First-principles data

## Li4Ba3Si8 [C2/m]
r²SCAN+rVV10 results
mean atomic volume: 21.4 A^3/atom

## Gd2Sb [I4/mmm]
r²SCAN+rVV10 results
ΔHf: -1.02 eV per atom

## SrAu2 [Imma], neutral point defect V_Sr
r²SCAN results
M_tot(with vacancy) − M_tot(pristine): 0.00 Bohr magnetons

## LaLu3S6 [P21/m]
HSE06 results
ΔHf: -2.31 eV per atom

## Ca2Fe7O11 [C2/m], (101) surface plane
r²SCAN+rVV10 results
E_surf: 1.82 J/m^2

## CuMg15S16 [I4/mmm]
r²SCANh results
largest atomic magnetic moment: 0.49 Bohr magnetons
magnetization: 0.00 T
energy of the lowest non-ferromagnetic order relative to the ferromagnetic state: -1 meV per magnetic atom

## Cu2GeSe2S [Cc], (110) surface plane
r²SCAN results
E_surf: 0.40 J/m^2

## Cu2PtGa [P4/mmm]
r²SCAN results
density: 12.38 g/cm3
ΔE vs. competing phases: 19 meV per atom
energy of cohesion: 4.41 eV per atom
density of states at the Fermi level: 0.42 per eV per atom